Calculated properties

monoclinic HfO₂ (P21/c) alloyed with Si at 9.38% of the metal sites, relaxed lattice parameters and positions (zero stress), one Hf₂₉Si₃O₆₄ SQS, no configurational averaging by r2SCAN+rVV10 (remark: the monoclinic phase is strongly distorted) => ⟨ε^S⟩, static relative permittivity 18.4, smallest principal value of εr^S (static) 15.3, median principal value of the static relative permittivity tensor, constant strain 18.5, maximum principal value of the clamped static dielectric tensor (constant strain) 21.2
one Cu atom on a free-standing graphene monolayer with a divacancy and 4 substitutional N at its rim by HSE06+rVV10 on r2SCAN+rVV10 geometries (remark: the same calculation in r2SCAN+rVV10 missed its lab check) => adsorption energy at the most stable site, relative to the isolated atom (positive = bound) 5.55 eV, energy of the most strongly bound site measured from the adatom state on the pristine sheet -5.30 eV
w-AlN:Sc with Sc at 16.7% of cation sites, film orientation (0001), +1% biaxial strain, Al₄₀Sc₈N₄₈ simulation cell, one quasi-random structure by r2SCAN+rVV10 => effective CN of Al 4.0, mean bond length around Al 1.906 Å, effective CN of Sc 4.0, mean bond length around Sc 2.074 Å, effective CN of N 3.9, mean bond length around N 1.924 Å
NiCp2 adsorbed on Ni(111) by rev-vdW-DF2 (remark: this method missed its lab check on binding energies) => free energy of adsorption with harmonic vibrational contributions at 200 °C and 10 Pa -0.46 eV, free energy of adsorption with harmonic vibrational contributions at 300 °C and 10 Pa -0.20 eV, free energy of adsorption with harmonic vibrational contributions at 400 °C and 10 Pa 0.06 eV
α-Al₂O₃ (R3̄c), Ge_Al center, charge state -3, off-center Ge, free-carrier scattering neglected, defect concentration 1×10²⁰ cm⁻³, 300 K, RTA by HSE06 (partly with r2SCAN force constants) + T-matrix and Boltzmann transport (remark: the same calculation in r2SCAN missed its lab check on dopants that give free carriers; the defect's scattering is probably a little low; may not be converged in the phonon mesh) => vibrational frequency below which modes carry 50% of the phonon heat flux 3.9 THz, MFP below which phonons contribute 50% of the lattice thermal conductivity 35 nm
Ti-site-substituted BaTiO₃ in the perovskite structure (4 Sn per 8 f.u.), monoclinic Cc, single special quasirandom structure at zero stress, pseudocubic axes a ≤ b ≤ c by PBEsol on r2SCAN+rVV10 geometries (remark: not checked against measurements) => a-axis Born effective charge averaged over the Sn atoms 4.77 e, average Born effective charge of Sn along the b axis 4.80 e, avg. Sn Born effective charge (BEC, cc component) 4.80 e, a-axis Born effective charge averaged over the O atoms -2.70 e, average Born effective charge of O along the b axis -2.68 e, avg. O Born effective charge (BEC, cc component) -2.68 e
[Hf(HPO₄)(OH)₂(H₂O)₃] dissolved in water, pentagonal bipyramidal, singlet, ligand bound by 2 phosphoryl O, protonated at phosphoryl O; ligand, in any protonation state: phosphate by ωB97M-V/SMD//B3LYP-D4 with no outer waters => lowest Wiberg bond order from Hf to the ligand's phosphoryl O 0.48, highest Wiberg bond order from Hf to the ligand's phosphoryl O 0.50, lowest Wiberg index between hafnium and a hydroxo ligand 0.79, Hf–OH Wiberg bond order (highest value) 0.87, minimum Hf–water Wiberg bond order 0.31, largest Wiberg index between hafnium and any aqua ligand 0.34
bare Ru(0001), C atom (bonded to 2 H, C and Si) of intact adsorbed Si(nPr)Cl3, coverage 0.99 per nm² by r2SCAN+rVV10 (remark: at best metastable, as a reacted form is lower) => shortest C–H bond length 1.10 Å, largest bond length d(C–H) 1.11 Å, bond length d(C-C) 1.53 Å, C-Si bond distance 1.84 Å, vertical position with respect to the top non-H surface atom prior to adsorption 3.4 Å
amorphous InGaZnO4 (cooled at 3 K/ps), Zn atom (bonded to 4 O; 3.55 Å from the defect) at an O vacancy (charge +2; the missing O was bonded to 1 In, 1 Ga and 1 Zn; nearest metals Zn at 2.2 Å, Ga at 2.5 Å, In at 2.7 Å, Ga at 3.2 Å and In at 3.4 Å) by LAK on r2SCAN geometries (remark: such values missed their lab check; a learned potential made the glass) => electric quadrupole interaction constant C_Q(⁶⁷Zn) 42.4 MHz
benzaldehyde adsorbed on Si(100)-(2×1), with one H on each dimer atom, coverage 0.85 per nm², reacted: C7H7O (with H from the surface, on Si) by ωB97M-V//r2SCAN+rVV10 (remark: not checked against measurements; other products may be lower) => reaction energy for chemisorption from the gas, with reaction at the surface (negative = exothermic) -1.87 eV
β-Si₃N₄, Ge_Si-Oᵢ, charge -1, spin 1/2, about C1 symmetry, nucleus: N with 2 Si at 1.71 to 1.78 Å and 1 Ge at 1.82 Å, 2.17 Å from the atom with the most spin by r2SCAN on HSE06 geometries (remark: this charge is never the stable one; the sign means little, as η is near 1) => e²Qq/h (¹⁴N) 1.56 MHz
gas-phase ion-pair formation e⁻ + BMe(OH) → BMe⁺ + OH⁻ + e⁻ by B2GP-PLYP-D3(BJ)//ωB97X-D3(BJ) (remark: not checked against measurements) => thermochemical reaction threshold ΔE(0 K) 12.11 eV